DFT results

amorphous oxide of Ga and Zn in the atomic ratio 1:2, Zn atom (bonded to 4 O; 3.83 Å from the defect) at an O vacancy holding one H (charge +1; as H on metal; the missing O was bonded to 3 Ga; nearest metals Ga at 1.8 Å, Ga at 1.9 Å, Ga at 2.5 Å, Zn at 3.4 Å and Zn at 3.6 Å)
functional: HSE06 on r2SCAN geometries
remark: such values missed their lab check; a learned potential made the glass; includes a lasting rearrangement of the glass
⁶⁷Zn C_Q: 28.2 MHz

amorphous In-Zn oxide (In:Zn = 1:2), Zn atom (bonded to 4 O; 2.73 Å from the defect) at an O vacancy (charge +2; the missing O was bonded to 2 In and 2 Zn; nearest metals In at 2.4 Å, Zn at 2.5 Å, Zn at 2.7 Å, In at 2.8 Å and Zn at 2.9 Å)
functional: LAK on r2SCAN geometries
remark: such values missed their lab check; a learned potential made the glass; includes a lasting rearrangement of the glass
⁶⁷Zn C_Q: 25.4 MHz

amorphous oxide of Ga and Zn in the atomic ratio 1:5, Zn atom (bonded to 4 O at 1.91 to 2.23 Å), defect-free, melt-quenched sample 4
functional: DFT-r2SCAN
remark: such values missed their lab check; a learned potential made the glass
⁶⁷Zn C_Q: 29.2 MHz
quadrupole asymmetry parameter η: 0.56

amorphous Ga-Zn oxide (Ga:Zn = 1:1), Zn atom (bonded to 4 O; 3.36 Å from the defect) at interstitial H (charge +1; as a hydroxyl; nearest metals Ga at 2.4 Å, Zn at 2.6 Å, Ga at 3.2 Å, Zn at 3.4 Å and Zn at 3.6 Å)
functional: DFT-r2SCAN
remark: such values missed their lab check; a learned potential made the glass; includes a lasting rearrangement of the glass
⁶⁷Zn C_Q: 20.3 MHz
quadrupole asymmetry parameter η: 0.55

amorphous oxide of Ga and Zn in the atomic ratio 2:1, Zn atom (with a share of the trapped electrons; neighbours O at 1.96, 2.00 and 2.05 Å; nearest metal Ga at 2.49 Å; 1.58 Å from the defect) at an O vacancy (charge 0; the missing O was bonded to 2 Ga and 1 Zn; nearest metals Ga at 1.5 Å, Ga at 1.6 Å, Zn at 1.6 Å, Zn at 3.7 Å and Ga at 3.8 Å)
functional: DFT-r2SCAN
remark: such values missed their lab check; a learned potential made the glass
⁶⁷Zn C_Q: -7.1 MHz
quadrupole asymmetry parameter η: 0.42

amorphous In-Zn oxide (In:Zn = 1:3), Zn atom (bonded to 4 O; 3.15 Å from the defect) at interstitial H (charge -1; as H on metal; nearest metals Zn at 1.6 Å, Zn at 2.4 Å, Zn at 2.4 Å, Zn at 2.7 Å and Zn at 3.2 Å)
functional: DFT-r2SCAN
remark: such values missed their lab check; a learned potential made the glass; usually not the lowest form at this charge; includes a lasting rearrangement of the glass
⁶⁷Zn C_Q: 23.5 MHz
quadrupole asymmetry parameter η: 0.28

amorphous oxide with a metal composition of In:Ga:Zn = 2:1:3, Zn atom (bonded to 4 O; 2.64 Å from the defect) at an O vacancy holding one H (charge -1; as H on metal; the missing O was bonded to 3 In and 1 Zn; nearest metals In at 2.0 Å, In at 2.1 Å, Zn at 2.4 Å, Zn at 3.2 Å and Zn at 3.2 Å)
functional: LAK on r2SCAN geometries
remark: such values missed their lab check; a learned potential made the glass; it may ionize in a larger cell; metals trap two of the electrons, and in HSE06 such forms are almost never as stable as charge +1; includes a lasting rearrangement of the glass
⁶⁷Zn C_Q: 19.7 MHz

amorphous oxide of In and Zn in the atomic ratio 1:5, Zn atom (bonded to 4 O; 3.43 Å from the defect) at an O vacancy holding two H (charge +2; as one H on metal and a hydroxyl; the missing O was bonded to 4 Zn; nearest metals Zn at 1.7 Å, Zn at 2.0 Å, Zn at 2.2 Å, Zn at 2.6 Å and In at 3.1 Å)
functional: LAK on r2SCAN geometries
remark: such values missed their lab check; a learned potential made the glass; includes a lasting rearrangement of the glass
⁶⁷Zn C_Q: 19.0 MHz

amorphous In-Ga-Zn oxide (In:Ga:Zn = 1:1:4), Zn atom (bonded to 4 O at 1.89 to 2.07 Å), defect-free, quenched sample 5
functional: DFT-r2SCAN
remark: such values missed their lab check; a learned potential made the glass
⁶⁷Zn C_Q: -18.9 MHz
quadrupole asymmetry parameter η: 0.57

amorphous oxide with a metal composition of In:Ga:Zn = 1:2:1, Zn atom (bonded to 4 O at 1.87 to 2.12 Å), defect-free, melt-quenched sample 8
functional: HSE06 on r2SCAN geometries
remark: such values missed their lab check; a learned potential made the glass
⁶⁷Zn C_Q: -24.1 MHz

amorphous oxide of In and Zn in the atomic ratio 1:1, Zn atom (bonded to 4 O; 3.54 Å from the defect) (the lower in coupling of 2 such) at an O vacancy (charge +2; the missing O was bonded to 1 In and 2 Zn; nearest metals Zn at 2.0 Å, In at 2.1 Å, Zn at 2.4 Å, Zn at 3.4 Å and Zn at 3.4 Å)
functional: LAK on r2SCAN geometries
remark: such values missed their lab check; a learned potential made the glass; includes a lasting rearrangement of the glass
⁶⁷Zn C_Q: 16.0 MHz

amorphous oxide with a metal composition of In:Ga:Zn = 5:1:6, Zn atom (bonded to 4 O; 3.34 Å from the defect) at interstitial H (charge -1; as H on metal; nearest metals Zn at 1.7 Å, In at 1.9 Å, Zn at 2.2 Å, Zn at 3.3 Å and In at 3.5 Å)
functional: LAK on r2SCAN geometries
remark: such values missed their lab check; a learned potential made the glass; usually not the lowest form at this charge
⁶⁷Zn C_Q: 26.7 MHz